compound, symmetry, case, functional, result
CsIr2Si2, I4/mmm, -, "a learned potential, on slabs that it relaxed and DFT didn't", "mean surface energy of the equilibrium shape, from slabs that a learned potential relaxed and DFT didn't 0.90 J/m²; share of the equilibrium shape on its main form of face, from slabs that a learned potential relaxed and DFT didn't 52 %; flatness of the equilibrium shape, from slabs that a learned potential relaxed and DFT didn't 2.78; elongation of the equilibrium shape, from slabs that a learned potential relaxed and DFT didn't 1; sphericity of the equilibrium shape, from slabs that a learned potential relaxed and DFT didn't 0.80"
MgIn2SnSb4, "P-42m, No. 111", -, "a learned potential, on slabs that it relaxed and DFT didn't", "mean surface energy of the equilibrium shape, from slabs that a learned potential relaxed and DFT didn't 0.65 J/m²; share of the equilibrium shape on its main form of face, from slabs that a learned potential relaxed and DFT didn't 27 %; flatness of the equilibrium shape, from slabs that a learned potential relaxed and DFT didn't 1; elongation of the equilibrium shape, from slabs that a learned potential relaxed and DFT didn't 1; sphericity of the equilibrium shape, from slabs that a learned potential relaxed and DFT didn't 0.97"
K2Zn3Bi3, "P63/mcm, No. 193", face: (0 0 1), "a learned potential, on slabs that it relaxed and DFT didn't", "mean surface energy of the equilibrium shape, from slabs that a learned potential relaxed and DFT didn't 0.24 J/m²; share of the equilibrium shape on its main form of face, from slabs that a learned potential relaxed and DFT didn't 91 %; flatness of the equilibrium shape, from slabs that a learned potential relaxed and DFT didn't 1; elongation of the equilibrium shape, from slabs that a learned potential relaxed and DFT didn't 1.02; sphericity of the equilibrium shape, from slabs that a learned potential relaxed and DFT didn't 0.91; share of the equilibrium shape on {001}, from slabs that a learned potential relaxed and DFT didn't 9 %"
La4O, "P3m1, No. 156", face: (0 0 1), "a learned potential, on slabs that it relaxed and DFT didn't", "mean surface energy of the equilibrium shape, from slabs that a learned potential relaxed and DFT didn't 0.94 J/m²; share of the equilibrium shape on its main form of face, from slabs that a learned potential relaxed and DFT didn't 28 %; flatness of the equilibrium shape, from slabs that a learned potential relaxed and DFT didn't 1.01; elongation of the equilibrium shape, from slabs that a learned potential relaxed and DFT didn't 1; sphericity of the equilibrium shape, from slabs that a learned potential relaxed and DFT didn't 0.95; share of the equilibrium shape on {001}, from slabs that a learned potential relaxed and DFT didn't 13 %"
Sc12AlSe16, I-43m, face: (1 0 0), "a learned potential, on slabs that it relaxed and DFT didn't", "mean surface energy of the equilibrium shape, from slabs that a learned potential relaxed and DFT didn't 0.63 J/m²; share of the equilibrium shape on its main form of face, from slabs that a learned potential relaxed and DFT didn't 100 %; flatness of the equilibrium shape, from slabs that a learned potential relaxed and DFT didn't 1; elongation of the equilibrium shape, from slabs that a learned potential relaxed and DFT didn't 1; sphericity of the equilibrium shape, from slabs that a learned potential relaxed and DFT didn't 0.81; share of the equilibrium shape on {100}, from slabs that a learned potential relaxed and DFT didn't 100 %"
V2Al3C, "P63/mmc, No. 194", face: (0 0 1), "a learned potential, on slabs that it relaxed and DFT didn't", "mean surface energy of the equilibrium shape, from slabs that a learned potential relaxed and DFT didn't 1.62 J/m²; share of the equilibrium shape on its main form of face, from slabs that a learned potential relaxed and DFT didn't 38 %; flatness of the equilibrium shape, from slabs that a learned potential relaxed and DFT didn't 1.4; elongation of the equilibrium shape, from slabs that a learned potential relaxed and DFT didn't 1; sphericity of the equilibrium shape, from slabs that a learned potential relaxed and DFT didn't 0.87; share of the equilibrium shape on {001}, from slabs that a learned potential relaxed and DFT didn't 38 %"
LaNiO3, "R-3c, No. 167", -, "a learned potential, on slabs that it relaxed and DFT didn't", "mean surface energy of the equilibrium shape, from slabs that a learned potential relaxed and DFT didn't 1.55 J/m²; share of the equilibrium shape on its main form of face, from slabs that a learned potential relaxed and DFT didn't 42 %; flatness of the equilibrium shape, from slabs that a learned potential relaxed and DFT didn't 1.01; elongation of the equilibrium shape, from slabs that a learned potential relaxed and DFT didn't 1; sphericity of the equilibrium shape, from slabs that a learned potential relaxed and DFT didn't 0.94"
CsRbZn8Sb2Te6O32, "P-1, No. 2", -, "a learned potential, on slabs that it relaxed and DFT didn't", "mean surface energy of the equilibrium shape, from slabs that a learned potential relaxed and DFT didn't 0.60 J/m²; share of the equilibrium shape on its main form of face, from slabs that a learned potential relaxed and DFT didn't 37 %; flatness of the equilibrium shape, from slabs that a learned potential relaxed and DFT didn't 1.29; elongation of the equilibrium shape, from slabs that a learned potential relaxed and DFT didn't 2.11; sphericity of the equilibrium shape, from slabs that a learned potential relaxed and DFT didn't 0.82"